Within r²SCAN+rVV10, (3-dimethylaminopropyl)dimethylindium adsorbed on α-cristobalite SiO2(101) with 4.9 single silanols per nm² (non-dissociative adsorption, θ = 0.61 nm⁻²) is found to have a shortest nonbonded C···H distance between adsorbate C and surface H of 2.27 Å, a largest change in In–N bond distance upon adsorption of -0.022 Å and a largest change in In–C bond distance upon adsorption of 0.020 Å.

polar orthorhombic (Pca21) ZrO2 with uncompensated vacancies on 6.25% of the O sites (stress-free, Zr32O60 cell) was studied in PBEsol (remark: not checked against measurements), where its computed E_g (counting any defect levels) equals 1.08 eV.

HF-mediated Si–Sn bond scission in the SiGeSn model cluster SiF3-SnH3 in water (associative pathway, 3 additional explicit waters, etchant concentration 1 mol/L) was studied in r²SCAN-D4/SMD//B3LYP-D4 (remark: this method missed its lab check; no saddle was found, so a constrained structure stands in for it), where its Gibbs free energy change from the separate reactants to transition state 3 (forming the Si–O bond and transferring H) at 25 °C equals 32.7 kJ/mol.

Within RPBE on rescaled r²SCAN geometries, an unsupported 1.17-nm-thick nanosheet with (010) faces, made of NiSi (nickel monosilicide) (Pnma) (slab of 7 atomic layers, ordered H adlayer (3.5 atoms/nm²) on the top surface) (remark: this method missed its lab check on elements' work functions) is found to have an average work function of the top and bottom surfaces of 4.61 eV.

Within r²SCAN, substitutional Sn on the Cu sublattice at the (211) twin boundary in θ-CuAl2 (solute on the Cu site 1.3 Å away from the interface plane, boundary area of 0.74 nm² per solute atom) (remark: not checked against measurements; the solute has traded sites with a host atom; the solute relaxes over 1 Å off that site) is found to have a ΔE_seg from a substitutional site in bulk CuAl2 (negative = attractive) of -0.78 eV.

the reaction Ru(cod)(CO)3* + O* → Ru(cod)(CO)2* + CO2* on Ru(0001) (cod: 1,5-cyclooctadiene) was studied in r²SCAN+rVV10//rev-vdW-DF2 (remark: this method puts whole depositions too far uphill; a ligand is bound by another atom than usual), where its ΔE_rxn (species adsorbed separately) equals 1.04 eV.

SiCl3CH2CHCH2* decomposition to CH2CHCH2* + SiCl3* on an Si-terminated IrSi(011) slab with axes labelled so that b < a < c was studied in rev-vdW-DF2 (remark: not checked against measurements), where its ΔE_rxn (species adsorbed separately) equals -1.19 eV.

An O atom (bonded to 1 In, 1 Ga and 1 Zn; to 2 In, 1 Ga and 1 Zn without the defect; 3.45 Å from the defect) at an O vacancy (charge +2; the missing O was bonded to 3 In and 1 Ga; nearest metals In at 2.4 Å, In at 2.6 Å, Ga at 2.7 Å, In at 3.0 Å and Zn at 3.6 Å) in amorphous InGaZnO4 of low density (4.75 g/cm³) was studied in LAK on r²SCAN geometries (remark: such values missed their lab check; a learned potential made the glass; the structure isn't a minimum in HSE06; includes a lasting rearrangement of the glass; the sign means little, as η is near 1), where its ¹⁷O quadrupole coupling C_Q (eQV_zz/h) equals 4.36 MHz.

surface-bound Ru(C2H5)Cl(CO)3 on aluminum-terminated RuAl(100) was studied in RPBE//rev-vdW-DF2 (remark: the same calculation in rev-vdW-DF2 missed its lab check; some starts fell apart, so it may be short-lived), where its formation energy with Ru(s), CH4(g), H2O(g), HCl(g) and H2(g) as reference species equals 6.00 eV.

Within ωB97M-V//ωB97X-D3(BJ), the gas-phase silylation WF6 + SiH2Cl2 → W(SiHCl2)F5 + HF is found to have a κ_Eckart (highest TS, 100 °C) of 2.9, a κ_Eckart (highest TS, 200 °C) of 1.9, a κ_Eckart (highest TS, 300 °C) of 1.5 and a κ_Eckart (highest TS, 400 °C) of 1.3.

gaseous TaF3(NCO) (name: trifluoro(isocyanato)tantalum) was studied in ωB97M-V//ωB97X-D3(BJ) (remark: not checked against measurements), where its adiabatic ionization energy (AIE) equals 7.19 eV.

Within HSE06-D3//r²SCAN+rVV10, Hf(NMe2)4 adsorbed on 4H-SiC(0001), with one OH on each top Si atom (non-dissociative adsorption, θ = 1.02 nm⁻²) (remark: not checked against measurements; an idealized termination; at best metastable, as a reacted form is lower in r2SCAN+rVV10) is found to have an adsorption energy, negative when adsorption is favourable of -0.85 eV.

gaseous SnH2Et2 (name: diethyldihydridotin) was studied in ωB97M-V//ωB97X-D3(BJ) (remark: not checked against measurements; the ion is at best metastable), where its adiabatic electron affinity (AEA) equals -0.65 eV and its VDE (anion) equals 0.91 eV.

the aqueous equilibrium [FeF3(H2O)2]⁻ + F⁻ ⇌ [FeF4]²⁻ + 2 H2O was studied in r²SCAN-D4/SMD//B3LYP-D4 with no outer waters (remark: the same calculation in ωB97M-V/SMD missed its lab check; the method's mean absolute error on like measurements is 8.8 log units), where its log10 of the stability constant at 25 °C equals 10.7.

Within harmonic transition-state theory on RPBE//rev-vdW-DF2, the decomposition of adsorbed Al(CH3CH(CH2)CH3)2(Me-amd) to adsorbed Al(CH3CH(CH2)CH3)(Me-amd) and CH3CH(CH2)CH3 on the (110) surface of CoAl terminated by aluminum and cobalt (Me-amd: N,N'-dimethylacetamidinate) (remark: the saddle has no imaginary mode on a rigid slab) is found to have a log10 of the site-normalized backward rate constant in s⁻¹ at unit coverages, 300 °C of -4.0 and a log10 of the reaction probability per gas-surface collision at 300 °C of -19.8.

the gas-phase reaction GeH → Ge + H was studied in a collision-limit estimate on CCSD(T)//PBE0-D3(BJ) (remark: not checked against measurements), where its log10 of an upper bound on the high-pressure rate constant in s⁻¹ at 200 °C equals -15.0, its log10 of an upper bound on the high-pressure rate constant in s⁻¹ at 300 °C equals -9.7 and its log10 of an upper bound on the high-pressure rate constant in s⁻¹ at 400 °C equals -6.1.

aqueous [Ru(NH2OH)(H2O)5]²⁺ (octahedral, singlet, ligand bound by 1 amine N, protonated at O on N; ligand, in any protonation state: hydroxylamine) was studied in ωB97M-V/SMD//B3LYP-D4 with no outer waters, where its IAO partial charge of Ru equals 0.90 e, its partial charge of the coordinated NH2OH group in the intrinsic atomic orbital basis equals 0.26 e, its average intrinsic atomic orbital (IAO) charge per coordinated water molecule equals 0.17 e and its partial charge on the most positive H atom from intrinsic atomic orbital analysis equals 0.437 e.

Within rev-vdW-DF2, MoO(OH)Cl2* → MoO2Cl2* + H* on Mo(111) (remark: this method missed its lab check) is found to have an activation energy from the adsorbed reactant of 0.88 eV.

C on Si's site next to a vacancy of Si in diamond cubic Si (Fd-3m) (charge +1, spin 1/2, about C3v symmetry, nucleus: Si with 4 Si at 2.35 to 2.36 Å, 4.06 Å from the atom with the most spin, mean of 3 alike) was studied in r²SCAN on HSE06 geometries (remark: sensitive to the k-mesh), where its Voronoi spin population of the atom equals 0.000 electrons.

Within HSE06 ΔSCF on r²SCAN geometries, a Si(La) center in A-lanthanum sesquioxide (charge +1, atom: O with 5 La at 2.38 to 2.86 Å, 3.6 Å from the defect) (remark: such values missed their lab check) is found to have a ΔE_B(O 1s) relative to the same site in the perfect lattice of -0.21 eV and an O 1s XPS chemical shift vs. the mean of all oxygen sites in the defect-free crystal of -0.47 eV.

Si–C scission (cluster: Si(OH)F2-CH3, model for: low-k OSG, etchant: HF, solvent: water) (associative pathway, 3 additional explicit waters, etchant concentration 1 mol/L) was studied in ωB97M-V/SMD//B3LYP-D4 (remark: this method missed its lab check), where its G(reactant complex) − G(separated reactants) at 25 °C equals 25.0 kJ/mol, its Gibbs free energy of the first transition state (Si-F bond formation and 2 H transfers) relative to the separated reactants at 25 °C equals 55.3 kJ/mol, its Gibbs free energy change for forming the intermediate adduct from the separated reactants at 25 °C equals 25.5 kJ/mol, its Gibbs free energy of TS2 (Si–C bond cleavage with 2 H transfers) relative to the separated reactants at 25 °C equals 147.1 kJ/mol and its Gibbs free energy change from the separated reactants to the product complex at 25 °C equals -59.7 kJ/mol.

atomic chlorine on the bare GaAs(110) surface (surface coverage 0.74 /nm²) was studied in r²SCAN+rVV10, where its E_def,surf equals 1.00 eV, its interaction energy of the strained adsorbate and surface in the distortion/interaction analysis equals -3.72 eV, its nonlocal correlation contribution to the adsorption energy (dispersion) equals -0.11 eV, its zero-point energy change upon adsorption (ΔZPE) equals 0.03 eV and its maximum harmonic frequency of the adsorbate equals 368 cm^-1.

the first transition state in the aqueous cleavage of the Si-O bond of Si(CH3)2(OH)-OSiH3 (a cluster model of a low-k organosilicate) by water (helped by H3PO4) (3 further explicit waters, etchant at 1 mol/L, associative path; at this point: Si-O forms and 2 H transfers) was studied in ωB97M-V/SMD//B3LYP-D4, where its Si-O WBO (bond to leaving group) equals 0.43, its IAO charge on the central Si atom equals 1.64 e, its IAO atomic charge on the departing O atom equals -0.89 e and its Wiberg index of the developing Si···O bond equals 0.32.

Within LDA, vacancy-compensated Sr-doped Hf0.5Zr0.5O2 (monoclinic, P21/c) with 3.12% Sr on cation sites and 1.56% vacancies on O sites (polar-phase (001) in-plane lattice, ε_∥ = -3%, this phase in its lowest-energy epitaxial orientation, single quasirandom Zr16Hf15SrO63 supercell) (remark: not checked against measurements) is found to have a pseudocubic lattice parameter, shortest axis of 4.853 Å, an intermediate axis length of the pseudocubic unit cell of 5.051 Å and a longest pseudocubic lattice parameter of 5.364 Å.

Within r²SCAN+rVV10 on rescaled rev-vdW-DF2 geometries, substitutional N at the Sc site 0.2 Å below the Al/Sc-terminated Al3Sc(111) surface (structural relaxation displaces nitrogen from the site) (remark: the same calculation in rev-vdW-DF2 missed its lab check on pure metals; run without spin, though it may be magnetic; metastable, as a structure with a displaced host atom lies lower) is found to have a ΔE for host + NH3(g) → host with N in place of one Sc + 3/2 H2(g) + Sc(s) of 2.19 eV and an energy of the impurity at this site relative to the same kind of site 4.9 Å deep (negative means more stable here) of -0.37 eV.

A Zn atom (neighbours O at 1.90, 2.01, 2.02 and 2.13 Å; nearest metal Zn at 2.85 Å; 3.02 Å from the defect) at an O vacancy (charge +1; the missing O was bonded to 2 Ga and 1 Zn; nearest metals Ga at 1.6 Å, Zn at 2.0 Å, Ga at 2.9 Å, Zn at 3.0 Å and Ga at 3.4 Å) in non-crystalline Ga-Zn oxide of metal composition Ga:Zn = 1:5 was studied in HSE06 on r²SCAN geometries (remark: a learned potential made the glass; this form is never the stable one in HSE06), where its integrated s spin density within the atom's PAW sphere equals -0.002 electrons, its atomic p spin population (PAW sphere) equals -0.001 electrons and its net spin of d character in the atom's projector augmented-wave sphere equals 0.002 electrons.

the reaction Rh(EtCp)(CO)2* → Rh(CO)2* + (EtCp)* on Rh(111) was studied in harmonic transition-state theory on RPBE//rev-vdW-DF2 (remark: it probably has a faster way to split; DFT didn't follow the whole path), where its log10 of the forward rate coefficient in s⁻¹ at 200 °C equals 4.6, its log10 of the forward rate coefficient in s⁻¹ at 300 °C equals 6.0, its log10 of the forward rate coefficient in s⁻¹ at 400 °C equals 7.0, its log10 of the site-normalized backward rate constant in s⁻¹ at unit coverages, 300 °C equals 5.8 and its log10 of the reaction probability per gas-surface collision at 300 °C equals -1.3.

Within HSE06, a Si dangling bond (backed by three Si) near the interface of HfO2/SiO2 on Si(001) (model 2) (0.6 Å into the Si from interface 1, the upper (001) face of Si against SiO2, total charge 0, reaction: Si• + H2 → Si-H + H) (remark: one path at one site in one model; this method missed its lab check) is found to have an E_IS − E(DB⁰) − E(H2, gas) of 0.00 eV, an E_TS relative to neutral DB + H2(g) of 1.14 eV and a reaction energy referenced to isolated reactants, with the products fully separated of 1.08 eV.

A Si atom (bonded to 3 O and C, and to O of the surface) of intact adsorbed Si(nPr)(OMe)3 on surface-hydroxylated m-HfO2(-111) (2.3 OH_t and 2.3 OH_br per nm²) (at a coverage of 0.76/nm²) was studied in r²SCAN on r²SCAN+rVV10 geometries, where its Bader charge on Si in the ground state equals 3.08 e, its Si Bader charge (core-hole state, incl. hole charge) equals 2.80 e and its increase in the adsorbate's Bader electron population with the core hole (an overestimate of the charge transfer) equals 0.31.

The reaction Mo(CO)6 → Mo(CO)5* + CO* at a full inhibitor layer of hexanethiol (bound by HexSH → C6H13S* + ½ H2; 6.1 per nm²), less one molecule per cell, on bare W(110) (1.48 nm² cell) was studied in rev-vdW-DF2//r²SCAN+rVV10 (remark: not checked against measurements; a lower path may exist; the reference layer relaxed to a lower form; the top may be a constrained point on the way into the layer), where its ΔE_TS (vs. separated reactants) equals 3.04 eV and its change in transition-state energy due to the inhibitor (inhibited − uninhibited, most favorable site on each) equals 7.88 eV.

gaseous BiS (name: bismuth monosulfide) was studied in ωB97M-V//ωB97X-D3(BJ), where its Bi 6p character of the vertically ionized orbital equals 70 %, its S 3p character of the vertically ionized orbital equals 29 % and its r_rms of the orbital vacated on vertical ionisation equals 2.0 Å.

Within ωB97M-V//ωB97X-D3(BJ), the gas-phase dissociative electron attachment e⁻ + AlMe(NEt2) → AlMe + NEt2⁻ (remark: not checked against measurements) is found to have a 0 K thermochemical threshold energy of 1.50 eV.